HSE06 predicts that a defect pair of an O monovacancy and a substitutional N impurity at the O site in hexagonal La₂O₃ (charge 0, spin 1/2, on the O site with 6 La at a mean 2.73 Å and the O site with 4 La at a mean 2.39 Å, about Cs symmetry, nucleus: La with 6 O at 2.30 to 2.74 Å, 5.66 Å from the atom with the most spin) (remark: the isotropic part lacks core polarization) has an isotropic part of the ¹³⁹La hyperfine tensor of 106 MHz and an anisotropic ¹³⁹La hyperfine coupling constant b (A∥ = a + 2b) of 18.6 MHz.